Simulation summary

Within r2SCAN+rVV10, Na6Ge2Se7 [C2/c, #15] is found to have a hole eff. mass (19° from [10−1]) of 1.1 m₀, a hole eff. mass (10° from [101]) of 10 m₀ and a hole effective mass along [010] of 10 m₀.
TiSmGe [I4/mmm, #139] was studied in r²SCAN, where its interband ε2 at 0.5 eV equals 22, its interband ε2 at 0.75 eV equals 21, its interband ε2 at 1 eV equals 20, its interband ε2 at 1.25 eV equals 17, its interband ε2 at 1.5 eV equals 18 and its interband ε2 at 2 eV equals 18.